Calculated properties

Li8S3O (Pm-3m); r2SCAN; maximum phonon frequency at Γ (simulation cell) 583.1 cm⁻¹
Mg2SnS3 (Immm), (010) surface, 13.7 Å thick layer; HSE06; calculated smallest valence-to-conduction band gap at the same k-point 1.613 eV
CoNi4Si10 (Immm), Zn substituting for Ni (site 2 of 2), 1 in 8; PBE; a 3.859 Å; b lattice parameter 5.494 Å; c 19.30 Å; doped-site bond distance d_avg, averaged over the 8 nearest neighbours 2.483 Å; relative variation of the volume per atom 3.119 %
BeZnSi2C2S2, freestanding sheet; PET-OMat-S (machine-learned potential) (remark: doubtful: the cell and its end members may not have kept one structure); ΔE_mix vs. isostructural 2D BeSiCS and 2D ZnSiCS -14.65 meV atom⁻¹
wurtzite MgTe, (10-10) surface, 11.9 Å thick layer; SevenNet-0 (machine-learned potential); specific surface energy 0.28 J m-2
AlBN2 (Cm), (010) surface, 6.7 Å film; PBE; E_vac − E_VBM 4.97 eV
NaBiF2Br2 (P4mm), neutral v(Na), 24-atom supercell at +2% (001) epitaxial strain; PBE; calculated width of the largest electronic gap close to E_F 1.667 eV; calculated highest occupied to lowest unoccupied eigenvalue gap 0.000 eV
příbramite (CuSbSe2) (Pnma), (010) surface, 10.1 Å film; HSE06; E_vac − E_VBM 5.61 eV [expt.: CuSbSe2 (Pnma): ionisation energy 4.88 eV (hydrazine solution-processed film)]